r²SCAN run on CoHf2Mn (space group I4/mmm) (remark: doubtful: it includes the strain energy of another functional's geometry) finished: energy relative to the P4/mmm order with 33% unlike pairs = -1.177 meV/atom
HSEsol run on ScBa2BiO6 (space group P4/mmm), P4/mmm order with 67% unlike pairs (remark: doubtful: it includes the strain energy of another functional's geometry) finished: energy relative to the P4/mmm order with 33% unlike pairs = -24.16 meV/atom
PET-OMAD-S (machine-learned potential) run on KLaO6Ti2 (space group P4/mmm), P4/mmm chemical order, 67% hetero-pairs finished: energy relative to the P4/mmm order with 33% unlike pairs = 1.784 meV/atom
AM05 run on BaHf2O6Sr (space group Fm-3m) (remark: doubtful: it includes the strain energy of another functional's geometry) finished: energy relative to the P4/mmm order with 33% unlike pairs = 3.216 meV/atom